First-principles data

| Compound | Space group | Case | Functional | Crystal density [g/cc] | avg. NN distance r$_{NN}$ [angstrom] | Unit-cell parameter a [angstrom] | Unit-cell parameter b [angstrom] | c [angstrom] |
|---|---|---|---|---|---|---|---|---|
| CuInSeS | P1 | P1 order with 58% unlike pairs | DFT (r2SCAN) | 5.252 | 2.376 | 6.937 | 6.939 | 8.048 |